First-principles data

We ran RPBE-D3//r2SCAN+rVV10 on C2H4 adsorbed on freestanding monolayer h-BN (molecularly adsorbed at 0.74 per nm²) (remark: not checked against measurements) and found that its adsorption energy (negative if bound) is -0.18 eV.
When (CH3)2NNH2* on PhEt-covered Mo(110) (1.7 PhEt nm⁻²) (1.75 nm² cell, PhEt: ethylbenzene) is calculated with optB88-vdW//rev-vdW-DF2 (remark: the same calculation in rev-vdW-DF2 missed its lab check on clean surfaces; the search may have missed a lower arrangement of the layer), the adsorption energy E_ads (negative = bound) is -1.38 eV.
When Al(acac)I2 adsorbed on Al-terminated NiAl(100) (acac: acetylacetonate) is calculated with r2SCAN+rVV10//rev-vdW-DF2 (remark: the same calculation in rev-vdW-DF2 missed its lab check), the adsorption energy E_ads (negative = bound) is -4.04 eV and the formation energy (reference states: Al(s), CH4(g), H2O(g), HI(g), H2(g)) is -2.17 eV.
When O3 adsorbed on Ru(0001) precovered with 1.9 chd per nm² (1.59 nm² cell, chd: 1,3-cyclohexadiene) is calculated with rev-vdW-DF2 (remark: this method missed its lab check on clean surfaces; includes a transfer of charge that depends on the cell, and is probably overstated; an adsorbed state may be short-lived; only a state on top of the layer, and a chemisorbed one may have been missed; it may split as it lands), the adsorption energy E_ads (negative = bound) is -1.21 eV.
We ran optB88-vdW//rev-vdW-DF2 on atomic I adsorbed on Ir(111) precovered with 7.8 CO per nm² (1.03 nm² cell) (remark: the same calculation in rev-vdW-DF2 missed its lab check on clean surfaces; the layer rearranges into a higher form than its reference, and a lower one may exist) and found that its adsorption energy E_ads (negative = bound) is -2.63 eV and its ΔΔE_ads vs. clean surface (positive = weaker binding) is 0.39 eV.
When O2 on fluorinated bixbyite In2O3(111) (10.1 F/nm²) (molecularly adsorbed at 0.56 per nm²) is calculated with rev-vdW-DF2//r2SCAN+rVV10 (remark: not checked against measurements; one of several forms of this termination), the adsorption energy (negative if bound) is -0.18 eV.
When atomic F adsorbed on Ru/Si-terminated CsCl-type RuSi(110) precovered with 3.1 Cl per nm² (0.97 nm² cell) is calculated with optB88-vdW//rev-vdW-DF2 (remark: the same calculation in rev-vdW-DF2 missed its lab check on clean surfaces), the adsorption energy E_ads (negative = bound) is -4.88 eV and the ΔΔE_ads vs. clean surface (positive = weaker binding) is -0.08 eV.
We ran optB88-vdW//rev-vdW-DF2 on CH3 adsorbed on Co/Si-terminated CoSi(100) precovered with 6.8 CH3 per nm² (1.17 nm² cell) (remark: the same calculation in rev-vdW-DF2 missed its lab check on clean surfaces; the layer rearranges into a higher form than its reference, and a lower one may exist) and found that its adsorption energy E_ads (negative = bound) is -1.56 eV and its ΔΔE_ads vs. clean surface (positive = weaker binding) is 0.68 eV.
When AlCl3 adsorbed on Al/Sc-terminated Al3Sc(111) precovered with 2.5 acac per nm² (2.03 nm² cell, acac: acetylacetonate) is calculated with r2SCAN+rVV10//rev-vdW-DF2 (remark: the same calculation in rev-vdW-DF2 missed its lab check on clean surfaces; the layer rearranges into a higher form than its reference, and a lower one may exist), the adsorption energy E_ads (negative = bound) is -1.89 eV.
When SiH3(NMe2) adsorbed on bare zinc-blende ZnS(110) (molecularly adsorbed at 0.82 per nm²) is calculated with rev-vdW-DF2//r2SCAN+rVV10 (remark: the same calculation in r2SCAN+rVV10 missed its lab check), the adsorption energy (negative if bound) is -0.84 eV.
When aminated m-HfO2(001) (3.8 bridging NH2, 3.8 bridging OH per nm²) with adsorbed SiH3(NiPr2) (molecularly adsorbed at 0.95 per nm²) is calculated with rev-vdW-DF2//r2SCAN+rVV10 (remark: not checked against measurements; the surface is metastable, as it has a lower form), the adsorption energy (negative if bound) is -0.61 eV.
We ran optB88-vdW//rev-vdW-DF2 on 1,3-CHD on Rh(111) with 3.0 preadsorbed PF3 per nm² (1.01 nm² cell, chd: 1,3-cyclohexadiene) (remark: the same calculation in rev-vdW-DF2 missed its lab check on clean surfaces) and found that its adsorption energy E_ads (negative = bound) is -2.27 eV and its ΔΔE_ads vs. clean surface (positive = weaker binding) is 0.04 eV.